{"compound": "AsTeI", "space_group": "P3m1", "method": "DFT-r2SCAN", "highest hole effective mass in any crystal direction [mₑ]": 0.78, "splitting between the top two valence bands at the VBM [eV]": 0.75, "minimum energy separation to the next conduction band for states near the CBM [eV]": 0.26, "smallest energy separation to the next band among states near the valence band maximum [eV]": 0.62, "avg. in-plane m_h* from r2SCAN [mₑ]": 0.48}